bare a-HfO<sub>2</sub>, surface Hf atom (bonded to 5 O, and to O of the adsorbate; 1.8 Å below the adsorbate-free surface's top heavy atom) beside reacted acetylacetone (enol) (split into C5H7O2 (on Hf) and H (on O)), adsorbed at an areal density of 0.84/nm²; PBEsol ΔSCF on r2SCAN+rVV10 geometries (remark: its lab check passed, but had no case like this; one small patch, and a learned potential made the glass; its calibration, in a metal, may not carry over; other products may be lower; less sure for a transition metal in a compound); Hf 4f7/2 core ionization energy (relative to the vacuum level of the surface with no adsorbate, calibrated using one experimental peak) 21.74 eV